Computed values

PBEsol on HSE06 geometries run on monoclinic HfO2 [P2_1/c, monoclinic], Ag(i) defect, charge state +2, total spin 1/2, approximate point group Ci (-1) finished: N↑ − N↓ summed over all Ag atoms = 0.36 electrons, N↑ − N↓ summed over all Hf atoms = -0.01 electrons, N↑ − N↓ summed over all O atoms = 0.65 electrons
PBEsol on HSE06 geometries run on wurtzite ZnO [P63mc], Ag on Zn's site next to interstitial H, charge +1, spin 1/2, about Cs symmetry (remark: sensitive to the k-mesh) finished: N↑ − N↓ summed over all Ag atoms = 0.28 electrons, N↑ − N↓ summed over all H atoms = 0.00 electrons, N↑ − N↓ summed over all O atoms = 0.62 electrons, N↑ − N↓ summed over all Zn atoms = 0.10 electrons